Compound  Case  Method  Remark  Result
a-SiO2 (4.1 OH/nm²)  reaction O-H* + Mo(PhEt)2 → O-Mo(PhEt)(PhEt·H)* (Mo(PhEt)2 = bis(ethylbenzene)molybdenum), surface cell area 1.45 nm², p = 10 Pa  transition-state theory on HSE06-D3(BJ)//r2SCAN+rVV10  r2SCAN+rVV10 missed its lab check on sticking probabilities; a lower path may exist; an approximate top, which may be no true saddle; one patch of a glass that a learned potential made; the slab has a lower form  Arrhenius activation energy of the reaction from the adsorbed state (250 °C) 1.21 eV; log10 of the rate constant of the reaction from the adsorbed state in s⁻¹ (250 °C) 1.1; log10 of the reverse rate constant in s⁻¹ (250 °C) 4.6; log10 of the forward rate per site in s⁻¹, ignoring the reverse reaction (250 °C) -1.8
a-HfO2 (6.7 OH/nm²)  reaction [C2H5S]* + Hf(NMe2)4 → NMe2* + [C2H5S]Hf(NMe2)3 (Hf(NMe2)4 = tetrakis(dimethylamido)hafnium) at a full inhibitor layer of ethanethiol (bound by EtSH + OH* → C2H5S* + H2O; 3.3 per nm²), surface cell area 1.19 nm², p = 10 Pa  transition-state theory on ωB97M-V//r2SCAN+rVV10  not checked against measurements; from a constrained structure, not a true saddle; one patch of a glass that a learned potential made; the products lie above the transition state; with estimated vibrations  Arrhenius activation energy of the reaction from the adsorbed state (250 °C) 0.66 eV; log10 of the rate constant of the reaction from the adsorbed state in s⁻¹ (250 °C) 6.8; log10 of the reaction probability per collision (250 °C) -10.3
β-Si3N4(0001) with 6.0 OH and 6.0 NH per nm²  reaction O-H* + HfCp(OMe)3 → O-Hf(C5H5)(OMe)2* + MeOH (HfCp(OMe)3 = (cyclopentadienyl)trimethoxohafnium), 1.50 nm² cell, gas at 10 Pa  transition-state theory on HSE06-D3(BJ)//r2SCAN+rVV10  r2SCAN+rVV10 missed its lab check on sticking probabilities; the slab has a lower form  Arrhenius activation energy of the reaction from the adsorbed state (250 °C) 0.23 eV; log10 of the rate constant of the reaction from the adsorbed state in s⁻¹ (250 °C) 10.8; log10 of the reverse rate constant in s⁻¹ (250 °C) 7.2; log10 of the reaction probability per collision (250 °C) -0.3
bare Cu(111) slab  reaction MoF6 → MoF5* + F*, surface cell area 0.88 nm², p = 10 Pa  transition-state theory on rev-vdW-DF2//r2SCAN+rVV10  this method missed its lab check on sticking probabilities  Arrhenius activation energy of the reaction from the adsorbed state (250 °C) 1.18 eV; log10 of the rate constant of the reaction from the adsorbed state in s⁻¹ (250 °C) 0.6; log10 of the reverse rate constant in s⁻¹ (250 °C) 10.8; log10 of the forward rate per site in s⁻¹, ignoring the reverse reaction (250 °C) -3.6
ruthenium (0001) with 100% of its fcc hollows filled by adsorbed H  reaction SiMe3(NMe2) → C5H14NSi* + H* (by C-H scission; SiMe3(NMe2) = (dimethylamino)trimethylsilane), surface cell area 1.01 nm², p = 10 Pa  transition-state theory on rev-vdW-DF2//r2SCAN+rVV10  this method missed its lab check on sticking probabilities; a structure isn't fully relaxed; another reaction may be faster; the saddle may be that of another motion  Arrhenius activation energy of the reaction from the adsorbed state (250 °C) 1.24 eV; log10 of the rate constant of the reaction from the adsorbed state in s⁻¹ (250 °C) 0.1; log10 of the reverse rate constant in s⁻¹ (250 °C) 10.2; log10 of the reaction probability per collision (250 °C) -11.9
bare W(110) slab  reaction MoCp2H2 → MoH(C5H5)2* + H* (MoCp2H2 = bis(cyclopentadienyl)dihydridomolybdenum) at a full inhibitor layer of butanethiol (bound by BuSH → C4H9* + S* + ½ H2; 2.7 per nm²), less one molecule per cell,, surface cell area 1.48 nm², p = 10 Pa  transition-state theory on rev-vdW-DF2//r2SCAN+rVV10  not checked against measurements; its electronic state is in doubt; the inhibitors move aside, over an unknown barrier; with estimated vibrations  Arrhenius activation energy of the reaction from the adsorbed state (250 °C) 0.55 eV; log10 of the rate constant of the reaction from the adsorbed state in s⁻¹ (250 °C) 7.8; log10 of the reverse rate constant in s⁻¹ (250 °C) 5.0; log10 of the reaction probability per collision (250 °C) 0.0
a-Al2O3 (7.2 OH/nm²)  reaction O-H* + MoCp2H2 → O-MoH2(C5H5)* + CpH (MoCp2H2 = bis(cyclopentadienyl)dihydridomolybdenum) at a full inhibitor layer of acetylacetone (enol) (bound by Hacac + OH* → C5H7O2* + H2O; 3.6 per nm²), less one molecule per cell,, surface cell area 1.11 nm², p = 10 Pa  transition-state theory on r2SCAN+rVV10  not checked against measurements; an unconfirmed saddle; one patch of a glass that a learned potential made; the slab has a lower form; with estimated vibrations  Arrhenius activation energy of the reaction from the adsorbed state (250 °C) 2.43 eV; log10 of the prefactor of the reaction from the adsorbed state in s⁻¹ (250 °C) 12.3; log10 of the rate constant of the reaction from the adsorbed state in s⁻¹ (250 °C) -11.1; log10 of the reaction probability per collision (250 °C) -23.5
p(2×2) asymmetric-dimer structure of clean Si0.5Ge0.5(100)  reaction SiCl4 → SiCl3* + Cl*, surface cell area 1.22 nm², p = 10 Pa  transition-state theory on rev-vdW-DF2//r2SCAN+rVV10  this method missed its lab check on sticking probabilities; a lower path may exist; one random arrangement of the alloy; the saddle covers only part of the step; with estimated vibrations  Arrhenius activation energy of the reaction from the adsorbed state (250 °C) 0.45 eV; log10 of the rate constant of the reaction from the adsorbed state in s⁻¹ (250 °C) 8.4; log10 of the reverse rate constant in s⁻¹ (250 °C) -4.1; log10 of the reaction probability per collision (250 °C) -4.2
bare Co(0001) slab  reaction [C6H5N]H* + Hf(NMe2)4 → [C6H5N]Hf(NMe2)3* + HNMe2 (Hf(NMe2)4 = tetrakis(dimethylamido)hafnium) at a full inhibitor layer of aniline (bound by aniline → C6H6N* + ½ H2; 2.0 per nm²), less one molecule per cell,, surface cell area 1.47 nm², p = 10 Pa  transition-state theory on optB88-vdW//r2SCAN+rVV10  not checked against measurements; with estimated vibrations  Arrhenius activation energy of the reaction from the adsorbed state (250 °C) 0.57 eV; log10 of the rate constant of the reaction from the adsorbed state in s⁻¹ (250 °C) 4.4; log10 of the reverse rate constant in s⁻¹ (250 °C) 4.2; Arrhenius activation energy of desorption of the gaseous product (250 °C) 0.50 eV; log10 of the rate constant of desorption of the gaseous product in s⁻¹ (250 °C) 12.0; log10 of the reaction probability per collision (250 °C) -2.8
clean TiN(100) surface  reaction Ru(dmbd)(CO)3 → Ru(CO)3* + dmbd* (Ru(dmbd)(CO)3 = tricarbonyl(2,3-dimethylbutadiene)ruthenium) at a full inhibitor layer of pyridine (bound by pyridine → C5H4N* + ½ H2; 4.5 per nm²), surface cell area 1.78 nm², p = 10 Pa  transition-state theory on optB88-vdW//r2SCAN+rVV10  not checked against measurements; from a constrained structure, not a true saddle; its electronic state is in doubt; with estimated vibrations  Arrhenius activation energy of the reaction from the adsorbed state (250 °C) 5.95 eV; log10 of the rate constant of the reaction from the adsorbed state in s⁻¹ (250 °C) -46.2